Computed values

## trigonal HfZrSe3Te (space group P3m1), under biaxial strain of -1.5% in the (0001) plane
r²SCAN+D3(BJ) results
density of electronic states g(E) within roughly 0.2 eV on either side of the Fermi level: 0.163 states/eV per atom

## trigonal CdHgZn2S4 (space group P3m1), (10-10) in-plane biaxial strain of +2%, no out-of-plane cell relaxation
PBEsol results
lowest optical phonon frequency at Γ (imaginary shown as negative): 31.68 cm⁻¹

## tetragonal PtCd2Zn (space group P4/mmm), +2% uniaxial deformation along [001]
PBEsol results
remark: doubtful
strain energy Es: 1.681 meV atom⁻¹
uniaxial tensile stress (negative in compression): 1.821 GPa

## trigonal TiNb3Rh6Al2 (space group P-3m1)
PBEsol results
V/N: 14.8 Å^3/atom